Within BEEF-vdW, Gd2Pt2O7 (Fd-3m) is found to have a magnetic moment of 0.00 μB per atom.